Calculated properties

- Al6In6SbAs11 (P222_1), H_{i} center: the study of a defect (r2SCAN+rVV10, against HSE06's band edges) E_f(defect) at EF = (EV + EC)/2 for the most favorable chemical potentials 1.84 eV